1. amorphous SiO2 with 4.1 Si-CH3 per nm², C atom (bonded to 3 H and Al; one of 2 alike) of intact adsorbed AlMe2(OiPr), coverage 0.69 per nm²: r²SCAN on r²SCAN+rVV10 geometries (remark: one small patch, and a learned potential made the glass) Bader effective charge of carbon in the ground state -0.77 e, QTAIM charge of C in the presence of the core hole, including the hole's charge -1.42 e, change in adsorbate Bader electron population from the ground state to the core-hole state (overestimates electron transfer) 0.12, peak-to-peak variation of the initial-state carbon 1s shift among like atoms 0.25 eV